formula; symmetry; case; theory; remark; result
Co2MnAl4; I4mm, #107; -; MACE-MPA-0 (machine-learned potential); "not the ground state; doubtful: it relaxed to a cell whose proportions differ from the given one's by over 8%"; minimum optical phonon frequency ω_min at the Γ point (imaginary modes negative) 94.72 cm⁻¹
ZrTaNb; P3m1; -3.6% biaxial strain in the (0001) plane; r²SCAN; doubtful: two programs disagree under PBEsol; optical constant n at 589 nm 2.272
K2NaLaF6; I4/m, #87; +1.5% biaxial strain in the (001) plane, other dimensions held; HSE06; -; calculated E_g 8.10 eV
HfTi5Sn4; P4/m, #83; +0.75% biaxial strain in the (001) plane; r²SCAN-L; -; density of states within about 0.2 eV of the Fermi energy 0.912 states/eV per atom